Task: estimate the DFT (LDA) result for AlIn$_{3}$P$_{2}$Sb$_{2}$ (#156) (remark: doubtful: it includes the strain energy of another functional's geometry).
Answer: formation energy from the elements -0.15 eV atom⁻¹

Q: What does WC give for Co$_{2}$LaGe$_{2}$ (#139)?
A: The formation energy from the elements is -0.63 eV atom⁻¹.

Task: estimate the BEEF-vdW result for Fr2PBr5 (I4mm).
Answer: formation energy from the elements -1.23 eV atom⁻¹

Q: What does PET-OMat-S (machine-learned potential) give for Hf2NbRu2Cu (P4mm)?
A: The formation energy from the elements is -0.41 eV atom⁻¹.